Computed values

Within PBEsol ΔSCF on r²SCAN+rVV10 geometries, a Cl atom (bonded to 3 Mo of the surface; one of 3 alike) of reacted Si(nPr)Cl3 (split into C3H7Si (on Mo) and 3 × Cl (on Mo)) on clean Mo(110) surface (adsorption density 0.89 nm⁻²) (remark: its lab check passed, but had no case like this; other products may be lower) is found to have a Cl 2p3/2 BE (vs. EF, one-point calibration to experiment) of 199.34 eV.

Within PBEsol ΔSCF on r²SCAN+rVV10 geometries, a Cl atom (bonded to S, and to Ru of the surface) of intact adsorbed SOCl2 on bare RuAl(110) (coverage 1.00 per nm²) (remark: its lab check passed, but had no case like this; partly dissociated, with a bond stretched by over 18%; at best metastable, as a reacted form is lower) is found to have a Cl 2p3/2 BE (vs. EF, one-point calibration to experiment) of 198.13 eV.

Within r²SCAN ΔSCF on r²SCAN+rVV10 geometries, a Cl atom (bonded to Al; accepting 2 H bonds from O) of intact adsorbed AlMe2Cl on OH-terminated amorphous Al2O3 (7.2 OH nm⁻²) (adsorption density 0.90 nm⁻²) (remark: its lab check passed, but had no case like this; one small patch, and a learned potential made the glass; the surface is metastable, as it has a lower form; a bond of the surface opens) is found to have a binding energy Eb of the chlorine 2p3/2 level with respect to the vacuum level of the surface without adsorbates (calibrated to one measured line) of 203.98 eV.

A Cl atom (bonded to Ir of the surface) of reacted WCl6 (split into Cl5W (on Ir and O) and Cl (on Ir)) on 0.25 ML O(fcc)/Ir(111)-(2×2) (adsorption density 0.98 nm⁻²) was studied in RPBE ΔSCF on r²SCAN+rVV10 geometries (remark: its lab check passed, but had no case like this; other products may be lower), where its Cl 2p3/2 BE (vs. EF, one-point calibration to experiment) equals 196.98 eV.